Formula; Space group; System; Theory; Remark; Result
Sn2GeSiO8; Cmmm; +4.5% biaxial strain in the (001) plane, other dimensions held; DFT (PBE); -; "energy relative to the unstrained cell 47.63 meV/atom; mean in-plane stress, positive in tension 13.62 GPa"
ordered Ga1.5Al0.5O3; R3, No. 146; -0.75% uniaxial strain along [0001]; GFN1-xTB (tight binding); -; "energy relative to the unstrained cell 0.339 meV/atom; uniaxial stress, positive in tension -1.409 GPa"
beta-Sn-type InSb; -; +1.6% biaxial strain in the (001) plane, other dimensions held; PET-MAD-S 1.6 (machine-learned potential); -; "energy relative to the unstrained cell 5.569 meV/atom; mean in-plane stress, positive in tension 1.946 GPa"
MgSiN2; R3m, No. 160; +3% biaxial strain in the (0001) plane, other dimensions held; SevenNet-0 (machine-learned potential); -; "energy relative to the unstrained cell 21.94 meV/atom; mean in-plane stress, positive in tension 10.01 GPa"
AlCuAg; P3m1, No. 156; +2.4% uniaxial strain along [0001], other dimensions held; EAM (force field); -; "energy relative to the unstrained cell 5.092 meV/atom; uniaxial stress, positive in tension 4.281 GPa"
LaAg2In; Fm-3m; +2.25% biaxial strain in the (110) plane, other dimensions held; MACE-MPA-0 (machine-learned potential); -; "energy relative to the unstrained cell 9.251 meV/atom; mean in-plane stress, positive in tension 2.557 GPa"
ordered Hf0.25Zr0.75O2; C222, No. 21; -1.5% biaxial strain in the (100) plane; DFT (PBE); -; "energy relative to the unstrained cell 3.409 meV/atom; mean in-plane stress, positive in tension -2.511 GPa"
Ti2PbSrO6; I4mm, No. 107; -2.25% uniaxial strain along [001]; MACE-MPA-0 (machine-learned potential); -; "energy relative to the unstrained cell 1.408 meV/atom; uniaxial stress, positive in tension -1.776 GPa"
Co2PtSnO4; C2/m, No. 12; -0.8% biaxial strain in the (001) plane; DFT (PBEsol); doubtful; energy relative to the unstrained cell 1.765 meV/atom
SnGeO4; Cmmm; -0.75% uniaxial strain along [010]; r2SCAN meta-GGA; -; "energy relative to the unstrained cell 0.968 meV/atom; uniaxial stress, positive in tension -3.416 GPa"
Cd2SnMgO4; Pmm2; +1.6% biaxial strain in the (001) plane; DFT (PBE); -; "energy relative to the unstrained cell 2.264 meV/atom; mean in-plane stress, positive in tension 1.390 GPa"
rutile SnO2; -; +1% biaxial strain in the (110) plane; r2SCAN meta-GGA; -; "energy relative to the unstrained cell 4.020 meV/atom; mean in-plane stress, positive in tension 5.211 GPa"
MoSeTe; R3m, No. 160; +2% biaxial strain in the (0001) plane, other dimensions held; DFT-LDA; -; "energy relative to the unstrained cell 10.34 meV/atom; mean in-plane stress, positive in tension 3.807 GPa"
Bi2AuAgBa2; P-6m2, No. 187; -2% uniaxial strain along [0001]; PET-OMat-S (machine-learned potential); -; "energy relative to the unstrained cell 1.270 meV/atom; uniaxial stress, positive in tension -0.560 GPa"
In2Ba; P4/nmm, No. 129; -4.5% uniaxial strain along [110], other dimensions held; r2SCAN meta-GGA; -; "energy relative to the unstrained cell 16.56 meV/atom; uniaxial stress, positive in tension -3.626 GPa"
SiO2; P6_222, No. 180; +2% biaxial strain in the (0001) plane; DFT (PBE); -; "energy relative to the unstrained cell 4.887 meV/atom; mean in-plane stress, positive in tension 2.909 GPa"